DFT results

compound	symmetry	case	method	remark	surface energy γ [J m⁻²]	measured
delafossite copper gallium oxide(101̄0) surface	R3̄m, rhombohedral	5.1 Å film	DFT-LDA	doubtful: it includes the strain energy of another functional's geometry	1.54	-
orthorhombic AlAs₅BGa₃(100) surface	Imm2, orthorhombic	7.7 Å film	DFT (PBEsol)	-	0.70	-
trigonal Al₂C₂Hf₃V(112̄0) surface	P3m1, trigonal	6.3 Å film	HSE06 hybrid DFT	doubtful: it includes the strain energy of another functional's geometry	2.34	-
Co	P6/mmm	(0001) surface, 10.4 Å film	WC	doubtful: it includes the strain energy of another functional's geometry	2.60	Co (Fm-3m): mean surface energy = 1.95 J/m² (solid-vapour, near melting point)
orthorhombic Ag₂AlAu₅(100) surface	Pbam, orthorhombic	8.4 Å film	HSE06 hybrid DFT	doubtful: it includes the strain energy of another functional's geometry	0.94	-
TiSnS3Se	Imm2	(110) surface, 15.1 Å film	HSE06 hybrid DFT	doubtful: it includes the strain energy of another functional's geometry	0.24	-
tetragonal Au₂BiY₂(100) surface	P4/mbm, tetragonal	7.9 Å film	DFT (PBEsol)	-	1.15	-
orthorhombic NiSiV(010) surface	Pnma, orthorhombic	7.0 Å film	MACE-MPA-0 (machine-learned potential)	-	2.55	-
half-Heusler RuSbV(110) surface	F4̄3m, cubic	8.4 Å film	MACE-MPA-0+D3(BJ) (machine-learned potential)	-	1.89	-
orthorhombic B₂LaRu₂(010) surface	Fddd, orthorhombic	4.5 Å film	HSE06 hybrid DFT	doubtful: it includes the strain energy of another functional's geometry	1.92	-
ZrRhCuIn	F-43m	(110) surface, 6.8 Å film	HSE06 hybrid DFT	doubtful: it includes the strain energy of another functional's geometry	1.54	-
tetragonal AuP₄Sn₅(100) surface	I4/mmm, tetragonal	7.8 Å film	DFT (PBEsol)	-	0.60	-
tetragonal CoIr₂Ru(110) surface	P4/mmm, tetragonal	3.8 Å film	r2SCAN meta-GGA	doubtful	2.92	-
ThPtAl	P-62m	(10-10) surface, 6.2 Å film	r2SCAN meta-GGA	-	1.60	-
hexagonal PtTe₂Ti₆(101̄0) surface	P6̄2m, hexagonal	12.5 Å film	DFT (PBEsol)	-	1.46	-
trigonal AlAs₆In₅(101̄0) surface	P31m, trigonal	6.4 Å film	DFT-LDA	doubtful: it includes the strain energy of another functional's geometry	0.64	-